DFT results

Within GGA-PBE, CuGaF<sub>6</sub> [P2<sub>1</sub>/c] is found to have a highest magnetic moment on any atom of 0.94 μB, a saturation magnetisation μ_0M_s of 0.00 T and an energy by which FM order is favored over the best competing order of -171 meV per magnetic atom.
Within r2SCAN meta-GGA, Cu<sub>2</sub>Be<sub>7</sub>Te<sub>8</sub> [Pm] is found to have a cell volume per atom of 22.0 Å3/atom.
Within r2SCAN meta-GGA, Ba<sub>2</sub>VO<sub>3</sub>F<sub>3</sub> [Cm] is found to have a net spin moment of 0.00 μB/atom.
PbLuO<sub>2</sub>F [Pnma] (compare: mixture) was studied in RPBE against the same mixture, where its RPBE energy relative to the mixture of competing phases equals 39 meV/atom.
Within an optimally tuned hybrid (PBE-based, with a spin-orbit correction), monoclinic Sr<sub>2</sub>ScSbO<sub>6</sub> is found to have a calculated smallest vertical gap minus fundamental gap at the optimally tuned hybrid level of 0.00 eV.
KSb<sub>5</sub>O<sub>12</sub> [Cm] was studied in r2SCAN meta-GGA, where its cell volume per atom equals 15.2 Å3/atom.
Within r2SCAN+rVV10, K<sub>3</sub>Na<sub>2</sub>Se<sub>4</sub>I [R-3m] is found to have a crystal density of 3.12 g/cm3, an energy relative to competing phases of 28 meV/atom and an energy of cohesion of 2.89 eV/atom.
Mn2Au5 [C2/m] was studied in GGA-PBE, where its highest magnetic moment on any atom equals 4.02 μB, its saturation magnetisation μ_0M_s equals 0.00 T, its magnitude of the spin polarisation P at the Fermi energy equals 0.0 % and its energy by which FM order is favored over the best competing order equals -33 meV per magnetic atom.
ScPt<sub>2</sub>Al [P6<sub>3</sub>/mmc] was studied in the RPA on formation and cohesion (on PBEsol's orbitals), where its random-phase-approximation (RPA) formation energy equals -1.17 eV/atom.
Within r2SCAN meta-GGA, RbKBi<sub>2</sub>O<sub>4</sub> [C2] is found to have a cell volume per atom of 20.3 Å3/atom.
UIrO6 [R-3] was studied in r2SCAN meta-GGA, where its crystal density equals 7.58 g/cm3, its energy relative to competing phases equals 124 meV/atom, its energy of cohesion equals 5.56 eV/atom and its electronic density of states at the Fermi level N(E<sub>F</sub>) equals 0.15 per eV per atom.
sulvanite (Cu<sub>3</sub>VS<sub>4</sub>) was studied in DD-r2SCANH with spin-orbit coupling, where its bandgap difference (lowest direct − fundamental, DD-r2SCANH) equals 0.37 eV.
MgB<sub>2</sub>C<sub>2</sub> [Pnnm] was studied in r2SCAN, on the structure from HSE06, of the electrons alone, at long wavelengths, where its r2SCAN refractive index equals 2.775 and its optical birefringence from the r2SCAN functional equals 0.642.
Within r2SCAN+rVV10, Sr<sub>2</sub>Ni<sub>5</sub>O<sub>12</sub> [P-1] (NSP calculation) is found to have a cell volume per atom of 12.0 Å3/atom.
CdI2-type VI<sub>2</sub> was studied in r2SCAN+rVV10, where its E<sub>exf</sub> per unit area equals 13.6 meV/Å².
Nd<sub>2</sub>CrN<sub>2</sub>S [Pmmn] was studied in r2SCAN meta-GGA (remark: 4f moments left out), where its highest magnetic moment on any atom equals 2.32 μB, its saturation magnetisation μ_0M_s equals 0.00 T, its magnitude of the spin polarisation P at the Fermi energy equals 0.0 % and its energy by which FM order is favored over the best competing order equals -118 meV per magnetic atom.
CaSm<sub>3</sub>H<sub>6</sub> [R-3m] was studied in GGA-PBE, where its crystal density equals 5.27 g/cm3, its energy relative to competing phases equals 19 meV/atom and its electronic density of states at the Fermi level N(E<sub>F</sub>) equals 0.40 per eV per atom.
Within PBE+U, KFeO<sub>2</sub> [P2<sub>1</sub>2<sub>1</sub>2<sub>1</sub>] is found to have a calculated band gap of 2.92 eV.
Within GGA-PBE, BiVO<sub>4</sub> [Cc] is found to have an E<sub>form</sub> of -1.91 eV/atom.
WRe3O8 [P2] was studied in r2SCAN meta-GGA, where its calculated band gap equals 0.00 eV.
ThGeSi [P-6m2] was studied in r2SCAN meta-GGA, where its E<sub>form</sub> equals -0.55 eV/atom.
AgAuCd<sub>2</sub> [Fm-3m] was studied in r2SCAN meta-GGA, where its net spin moment equals 0.00 μB/atom.
Within HSE06 hybrid DFT, Li4V5O8(AsO4)3 [Pm] is found to have a net spin moment of 0.12 μB/atom.
Within r2SCAN+U, LiPdCrF<sub>6</sub> [P-31c] is found to have a highest magnetic moment on any atom of 2.37 μB, a saturation magnetisation μ_0M_s of 0.11 T and an energy by which FM order is favored over the best competing order of -44 meV per magnetic atom.